r²SCAN gives Al3AsSb2 [I-4m2] a ΔHf of -0.35 eV per atom.
CHGNet 0.3.0+D3(BJ) (machine-learned potential) predicts that Sc3VO4Br4 [Fmm2, no. 42] (remark: without LO-TO splitting) has an ω_max(Γ) of 529 1/cm.
HSE gives Cd2GeO4 [C2/m, no. 12] a calculated direct band gap of 2.038 eV.
r²SCAN gives Mn4CP [I422, no. 97] a lowest ω_opt(Γ) (< 0 if imaginary) of -172.5 1/cm.
r²SCAN gives YCo2P2 [I4/mmm, no. 139] (-2.4% equibiaxial strain in (100)) a DOS within ~0.2 eV of EF of 0.311 states/eV per atom, a DOS spin polarization near EF of 3.72 %, a max. atomic spin moment ms of 0.832 μB, a strain-induced change in total energy of 17.71 meV/atom and a ⟨σ∥⟩ (tension positive) of -9.039 GPa.
GGA-PBEsol gives YNbO4 [C2/m] (remark: doubtful) a harmonic average of the effective mass of holes over crystal directions of 8.194 m_e.
HSE gives CdGa2Se4 [P-42m, no. 111] a calculated density of 5.126 g/cm^3, a ⟨dNN⟩ of 2.467 Å, a lattice parameter a of 5.516 Å, a length of lattice vector c of 6.046 Å and an average distance from the Cd site to its 4 nearest neighbors of 2.642 Å. In the lab, CdGa2Se4 (defect chalcopyrite, I-4) shows a density of 5.32 g/cm³.
optPBE-vdW predicts that In3Ga2As4Sb [R3m, no. 160] has a ΔHf of -0.19 eV per atom.
HSE12+SOC gives TiW2 [Fd-3m, no. 227] a DOS within ~0.2 eV of EF of 0.267 states/eV per atom.
LDA (VWN) predicts that ordered Ge0.5Si0.5C [P-4m2, no. 115] ((001)-plane biaxial strain: +3%, cell clamped out of plane) has a calculated direct band gap of 1.756 eV.
GGA-PBEsol predicts that MgCdPd3Si [R3m, no. 160] (uniaxial strain ∥ [1-100]: +1.6%, transverse dimensions constant) has a lowest ω_opt(Γ) (< 0 if imaginary) of -41.96 1/cm.
GAM gives NiPtAl2 [P4/mmm, no. 123] (uniaxial strain ∥ [001]: +1.6%, transverse dimensions constant) (remark: without LO-TO splitting) an ω_max(Γ) of 342 1/cm.